DFT results

formula & system & functional & remark & result \\
\hline
a-SiO₂ (F coverage: 4.1 nm⁻²) & MoCl5 adsorbed, 1.45 nm² periodic slab model & r²SCAN+rVV10 & one patch of a glass that a learned potential made; the slab has a lower form & shortest distance from the molecule's Cl to the surface's Si 3.63 Å; net Bader charge of the adsorbed molecule 0.04 e \\
bare TiSi₂ (C54) (001) & reaction HfCl4 → HfCl4* (between the inhibitors) at a full inhibitor layer of (dimethylamino)trimethylsilane (bound by SiMe3(NMe2) → SiC3H9* + C2H6N*; 1.3 per nm²), surface cell area 1.57 nm², p = 10 Pa & transition-state theory on r²SCAN+rVV10 & not checked against measurements; from a constrained structure, not a true saddle; the inhibitors move aside, over an unknown barrier; the slab has a lower form; the top may be a constrained point on the way into the layer; with estimated vibrations & log10 of the net rate per site in s⁻¹, ignoring competing reactions (150 °C) 4.1; log10 of the net rate per site in s⁻¹, ignoring competing reactions (250 °C) 4.0; log10 of the net rate per site in s⁻¹, ignoring competing reactions (350 °C) 3.5 \\
bond-scission step CH₃C(O)₂CHC(CH₃)O(a) → acac(a) + O(a) on the Rh(211) slab & acac: acetylacetonate & harmonic transition-state theory on RPBE//rev-vdW-DF2 & - & log10 of the forward rate constant in s⁻¹ (200 °C) 11.6; log10 of the forward rate constant in s⁻¹ (300 °C) 11.9; log10 of the forward rate constant in s⁻¹ (400 °C) 12.1; log10 of the backward rate constant in s⁻¹ (300 °C, per site at unit coverages) -3.8 \\
bare β-Si3N4(0001) & surface N atom (bonded to 2 Si, and to O of the adsorbate; 0.3 Å below the adsorbate-free surface's top heavy atom) beside intact adsorbed O2, coverage 0.67 per nm² & PBEsol ΔSCF on r²SCAN+rVV10 geometries & its lab check passed, but had no case like this; the surface is metastable, as it has a lower form; at best metastable, as a reacted form is lower & core-level N 1s binding energy (from the vacuum level of the adsorbate-free surface, calibrated to one measured line) 405.30 eV; core-level N 1s binding-energy shift (relative to the substrate's own line) 2.49 eV \\